DFT results

With HSE06 hybrid DFT, we obtain for Ag on a lattice site ($\mathrm{Ag_{Si}}$) in diamond cubic Si (charge -1, spin 1, about C3v symmetry, nucleus: Si with 3 Si at 2.32 Å and 1 Ag at 2.41 Å, 2.41 Å from the atom with the most spin) (remark: the ground state is unsure; rough, as it's sensitive to the k-mesh; the isotropic part lacks core polarization) a ²⁹Si principal hyperfine coupling constant (smallest in magnitude) of 14.4 MHz, a ²⁹Si hyperfine parameter A$_{2}$ (principal values ordered by magnitude) of 14.4 MHz and a ²⁹Si A-tensor eigenvalue of greatest magnitude of 15.6 MHz.

With HSE06 hybrid DFT, we obtain for an Au dopant on a Si site ($\mathrm{Au_{Si}}$) in beta-Si$_{3}$N$_{4}$ (P6$_{3}$/m, #176) (charge +1, spin 1, about C1 symmetry, nucleus: Si with 4 N at 1.70 to 1.76 Å, 1.76 Å from the atom with the most spin) (remark: the isotropic part lacks core polarization) a ²⁹Si principal hyperfine coupling constant (smallest in magnitude) of 5.98 MHz, a ²⁹Si hyperfine parameter A$_{2}$ (principal values ordered by magnitude) of 6.71 MHz and a ²⁹Si A-tensor eigenvalue of greatest magnitude of 6.99 MHz.

With HSE06 hybrid DFT, we obtain for As on Si's site next to F on O's site in α-quartz SiO2 (P3221) (charge +1, spin 1/2, about C1 symmetry, nucleus: Si with 4 O at 1.59 to 1.67 Å, 3.02 Å from the atom with the most spin) (remark: this charge is never the stable one; the isotropic part lacks core polarization) a ²⁹Si principal hyperfine coupling constant (smallest in magnitude) of 4.81 MHz, a ²⁹Si hyperfine parameter A$_{2}$ (principal values ordered by magnitude) of 5.19 MHz and a ²⁹Si A-tensor eigenvalue of greatest magnitude of 5.94 MHz.

Calculations on a F dopant on a C site next to a C vacancy ($\mathrm{F_{C}}$–$\mathrm{V_{C}}$) in 4H-SiC (4H polytype, charge 0, spin 1/2, on the quasi-cubic site of C and the quasi-cubic site of C, about C1 symmetry, nucleus: Si with 4 C at 1.85 to 1.90 Å, 2.9 Å from the atom with the most spin) with HSE06 hybrid DFT (remark: the isotropic part lacks core polarization) yield a ²⁹Si principal hyperfine coupling constant (smallest in magnitude) of -25.9 MHz, a ²⁹Si hyperfine parameter A$_{2}$ (principal values ordered by magnitude) of -27.0 MHz and a ²⁹Si A-tensor eigenvalue of greatest magnitude of -32.4 MHz.